DFT results

Compound  Space group  System  Functional  Density of states within about 0.4 eV of the Fermi energy [states/eV per atom]
Sr2AgCu3P4  P-4m2  -  HSE12s  0.283
NbIr  P4/mmm  Sb substituting for Ir, 1 in 16  r2SCAN+SOC  0.714